When La2NiAlO6 (space group P4/mmm) is calculated with GGA-PBE (remark: doubtful: it includes the strain energy of another functional's geometry), the formation energy is -2.7 eV per atom.
We ran r²SCAN+D3(BJ) on Sn2CS2 (space group I4/mmm) and found that its formation energy is 0.5 eV per atom.
When Gd2AuP2As (space group Pnma) is calculated with PBE+U, the formation energy is -1.0 eV per atom.
We ran WC on lanthanum yttrium oxide (space group P3m1) and found that its formation energy is -3.7 eV per atom.
When ilmenite TiFeO3 is calculated with GGA-PBE (remark: doubtful: it includes the strain energy of another functional's geometry), the formation energy is -2.3 eV per atom. As measured, TiFeO3 (R-3) has a formation enthalpy of -1231.9 kJ/mol (ilmenite, 298.15 K).
We ran AM05 on HfPtPd2Ge2 (space group P2/m) (remark: doubtful: it includes the strain energy of another functional's geometry) and found that its formation energy is -0.5 eV per atom.
When nickel(II) telluride (space group R-3m) is calculated with MACE-MPA-0 (machine-learned potential) (remark: doubtful: it includes the strain energy of another functional's geometry), the formation energy is -0.2 eV per atom. Measurements on NiTe (NiAs type, P63/mmc) find a formation enthalpy of -37.6 kJ/mol, or -0.195 eV/atom (298 K).
We ran DFT-LDA on LiTi3Se6 (space group P-3m1) (remark: doubtful: it includes the strain energy of another functional's geometry) and found that its formation energy is -1.3 eV per atom.
When Ta5Nb5Si6 (space group I-4) is calculated with GGA-PBE, the formation energy is -0.7 eV per atom.
We ran GGA-PBEsol on Ba2PbSnO6 (space group P4/mmm) and found that its formation energy is -2.0 eV per atom.
We ran GGA-PBE on Au5Ag2 (space group R-3m) and found that its formation energy is 0.0 eV per atom.
We ran PET-MAD-S 1.6 (machine-learned potential) on SnPb5C4Ge2 (space group P3m1) and found that its formation energy is 1.0 eV per atom.